Computed values

* cubic Al3Sc in Pm-3m, cubic, Sc vacancy at the antiphase boundary on (111), rigid-body shift (1/2)[1-10]: r2SCAN (VASP) (remark: not checked against measurements) segregation energy at the site closest to the fault plane (negative = bound) 0.003 eV
* SiH2I2 on (131)-oriented C54 TiSi2 with a mixed Si/Ti terminating layer (crystal axes chosen so that a < b < c): detailed balance with unit sticking on rev-vdW-DF2 (remark: this method missed its lab check on binding energies; an adsorbate has partly split; some starts fell apart, so it may be short-lived) log10 k_des(200 °C) in s⁻¹ -6.8, log10 k_des(300 °C) in s⁻¹ -2.7, log10 k_des(400 °C) in s⁻¹ 0.1
* N on O's site in a stack of amorphous Al2O3 between Mo(110) electrodes, d = 1.1 Å from the electrode's outermost plane, interface 1, 1 Al + 3 Mo coordination, 8.9×10¹³ cm^-2: HSE (remark: one site in one model; only its sign was checked against measurements) change in electron barrier height, ΔΦ_B,n (positive = higher EWF) 0.00 eV
* gas-phase reaction P(OEt)3 + NH3 → P(NH2)(OEt)2 + EtOH: ωB97M-V//PBE0-D3(BJ) (remark: not checked against measurements) ΔH_rxn at 298 K 39.1 kJ/mol, ΔG (298 K, 1 bar) 30 kJ/mol, ΔG (500 K, 1 bar) 22 kJ/mol, ΔG (700 K, 1 bar) 13 kJ/mol
* interstitial hydrogen in amorphous In2O3, Fermi energy at E_C, chemical potential set by ½H2: DD-PBE0 (remark: a learned potential made the glass; not checked against measurements) standard deviation among samples of the formation energy at the energetically most favorable site, charge +1 0.10 eV, standard deviation across samples of the formation energy at the most stable site in charge state -1 (hydride only for charge -1) 0.25 eV
* RhAl(001)/BaTiO3(001)/RhAl(001) capacitor (P4mm film, Rh-terminated electrodes) under short-circuit boundary conditions, 17 cation planes thick, ending in BaO, CsCl-type RhAl strained to fit the film, abrupt single-domain model, at the interface that the polarization points toward: r2SCAN+rVV10 (remark: not checked against measurements; the electrode is strained by up to 5.7%) height of the first electrode layer above the film's outermost cations 3.02 Å, buckling of the interfacial electrode plane 0.05 Å, total Bader charge in the interface-side half of the electrode slab -1.63 e/nm², mean Bader charge on the outermost oxygen atoms of the film -1.23 e, Δz_max of the film's O beyond its outermost cations -0.13 Å
* gaseous GaMe2(OSiMe3), name: dimethyl(trimethylsiloxo)gallium: ωB97X-D3(BJ) charge on the Ga atom from Hirshfeld population analysis (HPA) 0.58 e, Hirshfeld charge on each CH3 ligand -0.14 e, Hirshfeld charge on the trimethylsiloxo ligand -0.31 e
* H abstraction from adsorbed SiH3OC(CF3)(CHC(CF3)(O)), giving SiH2OC(CF3)(CHC(CF3)(O))* + H*, on Rh(211): RPBE//rev-vdW-DF2 (remark: not checked against measurements) Δ_rE for separately adsorbed species -0.72 eV
* gas-phase reaction AlH2(NEt2) → AlH2(NHEt) + C2H4: ωB97M(2)//PBE0-D3(BJ) (remark: not checked against measurements) single-step enthalpy barrier at 298 K 314.4 kJ/mol
* amorphous In-Ga-Zn oxide (In:Ga:Zn = 1:2:1), O atom (bonded to 3 Ga; to 1 In and 3 Ga without the defect; 3.79 Å from the defect) at interstitial H (charge +1; as a hydroxyl; nearest metals Ga at 2.5 Å, Ga at 2.5 Å, In at 2.6 Å, Ga at 2.9 Å and Ga at 3.3 Å): LAK on r2SCAN geometries (remark: such values missed their lab check; a learned potential made the glass) ¹⁷O quadrupole coupling constant (C_Q) 4.15 MHz
* orthorhombic Ru2Si in Pnma, orthorhombic, V_Ru-V_Si divacancy: GGA-PBEsol (remark: the same calculation in r2SCAN missed its lab check on diffusion in compounds; its lowest form is 2 × Ru vacancy plus Ru on Si's site; a lower path may exist) activated-state energy for defect transport in the b direction, measured from the unreconstructed structure 1.39 eV, E_m along c 2.09 eV, activation energy for diffusion along c (formation + migration), stoichiometric crystal at 300 °C 5.82 eV, migration energy along c, referenced to the lowest-energy metastable state on the migration path 1.63 eV, saddle-point energy relative to the unreconstructed defect, along c 1.48 eV
* H2SO4-aided reaction of Si(NH2)2(OH)-NHSiH3 (SiN cluster model) with liquid water to break the Si-N bond, with 3 extra water molecules treated explicitly, 1 mol L⁻¹ preassembled etchant, via an associative pathway: r2SCAN-D4/SMD//B3LYP-D4 (remark: this method missed its lab check) ΔG_RC relative to isolated reactants (T = 25 °C) -32.2 kJ/mol, relative Gibbs energy of TS1 (Si-O formation, 25 °C, separated reactants taken as zero) -22.1 kJ/mol, relative Gibbs energy of intermediate 1 (adduct, 25 °C, separated reactants = 0) -59.3 kJ/mol, Gibbs free energy of the second intermediate (adduct) relative to the separated reactants at 25 °C -86.4 kJ/mol, Gibbs energy ΔG of transition state 3 (hydrogen transfer step) with respect to infinitely separated reactants at 25 °C -70.7 kJ/mol, G_rel of the 3rd intermediate (adduct, T = 25 °C, zero at isolated reactants) -73.3 kJ/mol
* amorphous indium gallium zinc oxide with an atomic ratio of In:Ga:Zn = 5:1:3, O atom (bonded to 3 In and 1 Zn; 3.36 Å from the defect) at interstitial H (charge -1; as H on metal; nearest metals In at 1.8 Å, In at 2.3 Å, In at 2.4 Å, Zn at 2.7 Å and In at 3.4 Å): LAK on r2SCAN geometries (remark: such values missed their lab check; a learned potential made the glass; usually not the lowest form at this charge; includes a lasting rearrangement of the glass) ¹⁷O quadrupole coupling constant (C_Q) 2.39 MHz
* polar orthorhombic Hf0.5Zr0.5O2 (space group Pca2_1) with 12.5% of the cations replaced by Lu and 12.5% by Nb, 0 GPa, Hf12Zr12Lu4Nb4O64 quasirandom supercell, single configuration, single domain, 1-axis on the long axis, 3-axis on the polarization vector as defined from cubic fluorite: r2SCAN+rVV10 (remark: not checked against measurements) 33 component of the piezoelectric strain tensor d -2.4 pm/V, 31 component of the piezoelectric strain tensor d -4.1 pm/V, 32 component of the piezoelectric strain tensor d -2.5 pm/V, 15 component of the piezoelectric strain tensor d -3.5 pm/V, 24 component of the piezoelectric strain tensor d 8.6 pm/V, effective thin-film piezoelectric constant d33,f, clamped in plane, along c -4.38 pm/V
* 7 at.% F-doped silica glass (SiOF) modeled as Si36F8O68, one H2O molecule, solute at rest in its lowest-energy site in one amorphous cell, centred 2.63 Å from the nearest atom of the solute-free host, minimum solute–host separation r(H–O) = 2.01 Å: r2SCAN+rVV10 (remark: the glass is a bond-switching model) ω_harm of the guest (7th highest mode, fixed host) 190 1/cm, ω_harm of the guest (8th highest mode, fixed host) 160 1/cm, ω_harm of the guest (9th highest mode, fixed host) 120 1/cm
* the reaction AlH2* + NiCl2* → AlH2Cl* + NiCl* on Al/Ni-terminated NiAl(110): RPBE//rev-vdW-DF2 (remark: this method puts whole depositions too far uphill) Δ_rE for separately adsorbed species -0.43 eV
* clean Si(001)-2×1, with its top layer of Sb, reaction Ga (adatom) + Sb (top layer) → Ga (top layer) + Sb (adatom) (incorporation of an adatom), 2.36 nm² cell: r2SCAN+rVV10 (remark: not checked against measurements) incorporation energy (negative if favourable) 0.02 eV
* wurtzite AlN with Ca on 8.33% of the cation sites and Si on 8.33% of the cation sites, (0001) film at +3% biaxial strain, one quasi-random Al40Ca4Si4N48 cell: r2SCAN+rVV10 mean net Bader charge of Al 2.49 e, mean net Bader charge of Ca 1.44 e, mean net Bader charge of Si 3.10 e, mean net Bader charge of N -2.45 e
* clean (100) surface of TiN, reaction Ru(EtCp)(dmpd) → Ru(dmpd)* + EtCp* (Ru(EtCp)(dmpd) = (2,4-dimethylpentadienyl)(ethylcyclopentadienyl)ruthenium) at a full inhibitor layer of pyridine (bound by pyridine → C5H4N* + ½ H2; 4.5 per nm²), 1.78 nm² periodic slab, gas held at 10 Pa: transition-state theory on rev-vdW-DF2//r2SCAN+rVV10 (remark: not checked against measurements; from a constrained structure, not a true saddle; with estimated vibrations) log10(k/s⁻¹) from the adsorbed state at 250 °C -61.7
* bare InP (110) substrate, O atom (bonded to H and C; donating an H bond to O) of intact adsorbed acetylacetone (enol), surface coverage 0.68 nm⁻²: r2SCAN ΔSCF on r2SCAN+rVV10 geometries (remark: not checked against measurements; less sure, as electrons probably drifted into a level that the hole pulls down) core-level O 1s binding-energy shift (relative to O bonded to H and C in gaseous Hacac) -0.16 eV, final-state (screening) part of the O 1s shift (relative to O bonded to H and C in gaseous Hacac) -1.80 eV
* amorphous Si2N2O with 1.7 NH2, 3.4 OH and 3.4 NH per nm², reaction N-H* + BCl3 → N-BCl2* + HCl, 1.18 nm² cell: optB88-vdW//r2SCAN+rVV10 (remark: not checked against measurements; its edge-sharing tetrahedra may be unusually reactive; one patch of a glass that a learned potential made; the slab has a lower form) ΔE_rxn (separated reactants → separated products) -0.48 eV
* (0001) surface of β-Si3N4 covered by 6.0 NH2 and 6.0 NH per nm², reaction N-H* + SiH(NMe2)3 → N-Si(NMe2)3* + H2 (first ligand exchange), 1.50 nm² supercell: transition-state theory on HSE06-D3(BJ)//r2SCAN+rVV10 (remark: r2SCAN+rVV10 missed its lab check on barriers) log10(k/s⁻¹) from the adsorbed state at 100 °C -12.1, log10(k/s⁻¹) from the adsorbed state at 200 °C -6.9, log10(k/s⁻¹) from the adsorbed state at 300 °C -3.6, log10(k/s⁻¹) from the adsorbed state at 400 °C -1.2
* transition state for diffusion of O into the Si-terminated tetragonal WSi2(112) surface, O areal density 1.2 nm⁻², path endpoints: lowest-energy sites on the surface and up to 2.15 Å below it: rev-vdW-DF2 max. host atom displacement 1.31 Å, lattice distortion energy of the host 1.95 eV
* the reaction CH3CHC* → CH2CHC* + H* on Ru(0001): harmonic transition-state theory on r2SCAN+rVV10//rev-vdW-DF2 (remark: the same calculation in rev-vdW-DF2 missed its lab check on barriers) log10(k_f/s⁻¹) at 200 °C 6.7, log10(k_f/s⁻¹) at 300 °C 7.8, log10(k_f/s⁻¹) at 400 °C 8.5, common logarithm of the rate constant of the back reaction in s⁻¹ per site, at 300 °C and unit coverages 4.6
* amorphous Al2O3 film on amorphous SiO2, Al atom (bonded to 1 H at 1.62 Å and 4 O at 1.74 to 1.94 Å; bonded to the added H; 1.2 Å into the amorphous Al2O3 from the interface) at interstitial H (charge -1; 0.5 Å into the amorphous Al2O3 from the interface) in a stack: r2SCAN ΔSCF on HSE06 geometries (remark: atoms' shifts narrowly missed their lab check; one small model of the interface; includes a wider rearrangement of the stack; the frozen core made Al's shifts 12% off in test molecules) XPS binding-energy shift of Al 2p from the same atom's defect-free value -1.01 eV
* H atom transfer from adsorbed CHNH2 to the Si-terminated NbSi2(10-12) surface, leaving CNH2*: rev-vdW-DF2 stretched C-H bond length in the TS geometry (bond breaking) 1.55 Å, ν‡ (magnitude of the imaginary frequency, fixed slab) 1021 1/cm, net Bader charge of the adsorbate at the transition state -1.32 e, zero-point energy contribution to the forward activation barrier -0.14 eV
* GaSb, C_i: DD-RSH-CAM (remark: a lower state may be missing; this method missed its lab check) lowest thermodynamically stable charge state -1 e
* periodic stack of TiO2 and HfO2 (001) layers sharing one rutile lattice, 3 and 1 cation planes in turn, stress-free, space group Imma, the ideal rutile cell's axes a ≤ b: PBEsol on r2SCAN+rVV10 geometries (remark: not checked against measurements) mean Z*_aa(Ti) 5.81 e, mean Born charge of titanium in the b direction 5.81 e, mean Born effective charge Z*_cc of Ti 6.99 e, mean Z*_aa(Hf) 5.71 e, mean Born charge of hafnium in the b direction 5.71 e, mean Born effective charge Z*_cc of Hf 7.04 e
* gas-phase dissociative electron attachment e⁻ + BMe3(AsH3) → BMe2(AsH3) + CH3⁻: r2SCAN-D4//ωB97X-D3(BJ) (remark: not checked against measurements) thermochemical threshold at 0 K 3.70 eV
* rutile GeO2 in P42/mnm, tetragonal, N_O, charge -1, atom: Ge with 1 N at 1.82 Å and 5 O at 1.90 to 1.94 Å, 1.8 Å from the defect: r2SCAN ΔSCF (remark: such values missed their lab check) Ge 2p BE shift vs. pristine crystal -0.92 eV, initial-state contribution to the Ge 2p core-level shift relative to the perfect crystal -0.83 eV, final-state contribution to the Ge 2p core-level shift relative to the perfect crystal -0.09 eV
* OH-terminated amorphous SiO2 (4.1 OH nm⁻²), reaction O-H* + Ru(cymene)(chd) → O-Ru(cymene)(chd·H)* (Ru(cymene)(chd) = (1,3-cyclohexadiene)(p-cymene)ruthenium) at a full inhibitor layer of bis(dimethylamino)dimethylsilane (bound by SiMe2(NMe2)2 + H* → SiC4H12N* + C2H7N; 2.1 per nm²), less one molecule per cell,, 1.45 nm² periodic slab, gas held at 10 Pa: transition-state theory on rev-vdW-DF2//r2SCAN+rVV10 (remark: not checked against measurements; one patch of a glass that a learned potential made; the product can fall back, so it assumes a further step that takes 1 s; the reference layer relaxed to a lower form; the slab has a lower form; with estimated vibrations) log10(r_net / s⁻¹) per site at 150 °C, competing reactions neglected -16.8, log10(r_net / s⁻¹) per site at 250 °C, competing reactions neglected -16.7, log10(r_net / s⁻¹) per site at 350 °C, competing reactions neglected -16.7
* bare W(110), B atom (bonded to 4 H and B) of intact adsorbed B2H6, coverage 0.88 per nm²: PBEsol ΔSCF on r2SCAN+rVV10 geometries (remark: not checked against measurements; partly dissociated, with a bond stretched by over 18%; at best metastable, as a reacted form is lower) B 1s binding energy shift with respect to B bound to 4 H and another B in gaseous B2H6 (adsorbate-free surface's work function added) -3.19 eV